DFT (r2SCAN) run on HfZrO4 (space group P2_1), point defect Ce_Hf, alloy with ordered site occupancies (remark: this charge state isn't settled) finished: closest cerium–oxygen distance, charge state +1 = 2.11 Å, distance of the Ce atom from the lattice site, charge +1 = 0.10 Å, closest cerium–oxygen distance, charge state -1 = 2.21 Å, distance of the Ce atom from the lattice site, charge -1 = 0.12 Å, closest cerium–oxygen distance, charge state -3 = 2.23 Å, distance of the Ce atom from the lattice site, charge -3 = 0.26 Å
DD-RSH-CAM run on zircon-type ZrSiO4, point defect Ce_Zr (remark: this charge state isn't settled) finished: closest cerium–oxygen distance, charge state -1 = 2.31 Å, distance of the Ce atom from the lattice site, charge -1 = 0.00 Å